YScZn6 [P4/mmm]
functional: DFT (PBEsol)
DOS near EF (about ±0.4 eV): 0.298 states/eV per atom